tetragonal BiGa (P4/nmm) by r²SCAN+rVV10 => compression modulus 32 GPa
cubic PdV₃ (Fm-3m) by r²SCAN => compression modulus 141 GPa
tetragonal NiSe (P4₂/m) by r²SCAN+rVV10 => compression modulus 109 GPa
rhombohedral ordered Sn₀.₁₂₅Ge₀.₈₇₅Te (R3m) by r²SCAN+rVV10 => compression modulus 36 GPa